Formula; Case; Method; Remark; Lower limit of log10 r_uptake(Cu(111)) − log10 r_uptake(HfO₂) at 250 °C; Lower limit of log10 r_uptake(Cu(111)) − log10 r_uptake(HfO₂) at 400 °C; Lower limit of log10 r_uptake(Cu(111)) − log10 r_uptake(HfO₂) at 550 °C; Upper bound for the uptake rate on Cu(111) relative to that on HfO₂, as log10, at 250 °C; Upper bound for the uptake rate on Cu(111) relative to that on HfO₂, as log10, at 400 °C; Upper bound for the uptake rate on Cu(111) relative to that on HfO₂, as log10, at 550 °C
clean Cu(111) compared with amorphous HfO₂ with an OH density of 6.7 nm⁻²; initial uptake of MoO2Cl2 with no inhibitor, precursor pressure of 10 Pa; transition-state theory on optB88-vdW//r2SCAN+rVV10 (no better than guessing on published processes); "r2SCAN+rVV10 missed its lab check on sticking probabilities; first steps on ideal surfaces, not a film's selectivity; one patch of a glass that a learned potential made; the limits are for a further step that takes 1 s or no time; this approach missed its lab check on selectivity"; -5.7; -8.2; -9.6; 0.0; -0.1; -0.3